Computed values

tetragonal KCaO8 (I-4c2); r2SCAN; ρ 2.01 g/cm^3; ΔE vs. competing phases 130 meV per atom; cohesive energy (E_coh) 3.38 eV/atom